First-principles data

* YSc2GaN4 in I4/mmm, No. 139, on the lattice of YSc2InN4: DFT-PBEsol (remark: without LO-TO splitting) highest-frequency Γ mode without LO–TO splitting 494 cm^-1
* ordered Sn0.5Ge0.5O2 in Cmmm, No. 65: DFT-r2SCAN (remark: without LO-TO splitting) highest-frequency Γ mode without LO–TO splitting 808 cm^-1